Compound & Symmetry & Case & Theory & Remark & Result \\
\hline
Ca$_2$AsCl & R$\bar{3}$m & - & r2SCAN+rVV10 & - & volume 26 Å3/atom \\
RbTl$_3$O$_5$ & Pnma & - & r2SCANh & - & net magnetization 0.0 μ_B/atom \\
ordered Sr$_{0.25}$Ca$_{0.75}$Si & Pmm2 & - & GGA-PBEsol & - & ρ(300 K) 41 micro-ohm cm \\
Hf$_4$C$_3$N & R$\bar{3}$m & - & r²SCAN & - & ΔH$_f$ -1.4 eV per atom \\
Cu$_2$AlS$_3$ & Cc & - & r2SCAN, quasi-harmonic to first order & - & r2SCAN-calculated average linear thermal expansivity at T = 300 K 7.9 10⁻⁶/K; r²SCAN mean coefficient of linear thermal expansion (CLTE) between 300 and 1000 K 9.1 10⁻⁶/K; thermodynamic Gruneisen parameter γ$_{th}$ at T = 300 K from the r2SCAN meta-GGA 0.974; (∂P/∂T)_V at 300 K (r2SCAN) 1.99 MPa/K \\
B33 HfPt & Cmcm & (010) surface & r²SCAN & - & workfunction 4.1 eV \\
Zr5Se8 & Cm & - & r2SCAN+rVV10 & - & G 27 GPa; elastic modulus 68 GPa \\
Cu$_2$FeGeSe$_4$ & Pmn2$_1$ & - & r²SCAN & - & site magnetic moment (max.) 3.27 μB; volume magnetization μ$_{0M}$ 0.00 T; energy advantage of parallel spin alignment over the best alternative arrangement -13 meV per magnetic atom \\
KNbO$_2$(SeO$_4$)·H$_2$O & P2$_1$/c & - & r²SCAN & - & Debye average elastic wave velocity (v$_m$) 2.49 km s⁻¹; max. P-wave velocity V$_P$ over all directions 4.84 km s⁻¹; minimum sound velocity over all directions 1.82 km s⁻¹; polycrystalline specific acoustic impedance ρv_L 13.8 MRayl; κ$_{min}$ (Cahill, 300 K) 0.79 W m-1 K-1 \\
MnP-type PdGe & Pnma & - & r2SCAN+rVV10, for the best-conducting or the mean polarisation & above a zero of ε1 at 1.40 eV that is too damped to count & energy of the lowest-lying plasmon mode for the most conducting or the mean polarization 17.87 eV \\
Ca2Sn3O8 & C2/m & - & r2SCAN+rVV10 & - & G 52 GPa; elastic modulus 136 GPa \\
Nd2Cu2Hg & P4/mbm & - & r²SCAN & - & ΔH$_f$ -0.3 eV per atom \\
NiTi6N4 & Cmcm & - & r²SCAN & - & density 5.55 g/cc; E$_{compound}$ − E$_{competing}$ phases 2 meV atom⁻¹; cohesive energy 6.29 eV per atom; density of states at the Fermi level 0.47 per eV per atom \\
Cd$_5$OS$_4$ & Cmc2$_1$ & - & DD-r2SCANH with spin-orbit coupling & - & E$_g$^dir − E$_g$ (DD-r2SCANH) 0.00 eV \\
In$_2$TeS$_2$ & I4$_1$md & - & HSE06 with independent particles, at long wavelengths & - & static-limit birefringence Δn(0) at the HSE06 independent-particle level 0.065; long-wavelength refractive index (HSE06-IPA) 2.37 \\
Ta$_2$Ge & Pnma & - & r2SCAN+rVV10 & - & ΔH$_f$ -0.4 eV per atom \\